formula & case & theory & remark & result \\
\hline
gas-phase reaction POCl3 + HF → POFCl2 + HCl & - & ωB97M-V//PBE0-D3(BJ) & - & ΔH$_{rxn}$ at 298 K -52.5 kJ mol⁻¹; Gibbs free energy change of the reaction at 298 K and 1 bar -55 kJ mol⁻¹; Gibbs free energy change of the reaction at 500 K and 1 bar -57 kJ mol⁻¹; Gibbs free energy change of the reaction at 700 K and 1 bar -59 kJ mol⁻¹ \\
wurtzite AlN alloyed with La at 16.7% of the cation sites & (0001) film, +1% biaxial strain, Al$_{40}$La$_{8}$N$_{48}$ SQS cell, homogeneous polarization switching via the h-BN-like structure & LDA & the same calculation in r2SCAN+rVV10 missed its lab check; real films switch at far lower fields & intrinsic switching field from the maximum slope of the energy path, forward 34.2 MV/cm; intrinsic switching field from the maximum slope of the energy path, backward 32.4 MV/cm \\